First-principles data

compound & symmetry & case & functional & remark & result \\
\hline
nickel germanide (Ni5Ge) & P2/m & - & DFT (r2SCAN) & - & spin polarization ratio near the Fermi energy -50.21 %; largest normal-mode wavenumber at the simulation cell's Brillouin-zone center 299.8 cm⁻¹; largest local spin magnetic moment μ_spin 0.532 Bohr magnetons \\
iron gallium silicide (FeGaSi) & F-43m & lattice fixed to that of FeGaGe & r2SCAN-L & - & spin polarization ratio near the Fermi energy -33.54 %; largest local spin magnetic moment μ_spin 1.720 Bohr magnetons \\
CoCuAg8 intermetallic & Cmmm & lattice fixed to that of CoCuPt8 & HSEsol & - & spin polarization ratio near the Fermi energy 1.43 %; largest local spin magnetic moment μ_spin 2.005 Bohr magnetons \\
Ti3Cu intermetallic & Fm-3m & lattice fixed to that of Ti3Ir & r2SCAN-L & - & spin polarization ratio near the Fermi energy -9.20 %; largest local spin magnetic moment μ_spin 1.224 Bohr magnetons \\
AuBe5-type Ni5Hf & - & - & r2SCAN+rVV10 & - & spin polarization ratio near the Fermi energy -50.37 %; largest local spin magnetic moment μ_spin 0.601 Bohr magnetons \\
Cu2Al3GaO8 & R-3m & - & DFT (r2SCAN) & - & spin polarization ratio near the Fermi energy -98.32 %; largest local spin magnetic moment μ_spin 0.679 Bohr magnetons \\
Mg3Sc4Rh intermetallic & P4/mmm & - & DFT (r2SCAN) & doubtful & spin polarization ratio near the Fermi energy 5.66 % \\
ErFe2Si2 & I4/mmm & +2% biaxial strain in the (001) plane & WC & - & spin polarization ratio near the Fermi energy -82.74 %; largest local spin magnetic moment μ_spin 2.563 Bohr magnetons \\
Mn2CoSn intermetallic & F-43m & biaxial ε∥ = +2%, (111) plane & optB88-vdW & doubtful: the run may have ended in a false, metastable or unconverged electronic or spin state & spin polarization ratio near the Fermi energy -58.60 %; largest local spin magnetic moment μ_spin 3.389 Bohr magnetons \\
Sc3CoIn2 intermetallic & P4/mmm & biaxial ε∥ = +2.4%, (110) plane & WC & doubtful & spin polarization ratio near the Fermi energy -6.64 % \\
Ag3PdNi intermetallic & P2/m & P = 16 GPa & DFT-PBEsol & doubtful & spin polarization ratio near the Fermi energy -5.56 %; largest local spin magnetic moment μ_spin 0.072 Bohr magnetons \\
MoTaS3Te & P3m1 & biaxial ε∥ = +2%, (0001) plane & rVV10 & - & spin polarization ratio near the Fermi energy 0.51 %; largest local spin magnetic moment μ_spin 0.245 Bohr magnetons; E(ε) − E(0) 8.695 meV per atom; mean in-plane stress (negative in compression) 3.269 GPa \\